Simulation summary

a-InGaZnO4 (cooling rate 270 K/ps), O atom (neighbours Zn at 1.88 Å (which has 4 O), In at 2.15 Å (5 O), In at 2.21 Å (6 O), In at 2.49 Å (6 O)), defect-free, melt-quenched sample 4, broadened by 1 eV, energy scale aligned to the experimental peak of ZnO / r2SCAN with a full core hole (remark: such values missed their lab check; a learned potential made the glass) / onset of the O K-edge absorption (where the cross-section reaches 0.25 Mb) 531.75 eV / centroid of the O K-edge absorption (over 528 to 548 eV) 538.06 eV / peak energy of the O K-edge absorption (1st of 4 peaks) 533.3 eV / peak energy of the O K-edge absorption (2nd of 4 peaks) 536.2 eV / peak energy of the O K-edge absorption (3rd of 4 peaks) 538.9 eV / peak energy of the O K-edge absorption (4th of 4 peaks) 543.5 eV